Calculated properties

tetragonal Hg$_5$S$_2$Se$_2$Te (I-4m2) was studied in Stillinger-Weber (force field), where its compression modulus equals 54 GPa.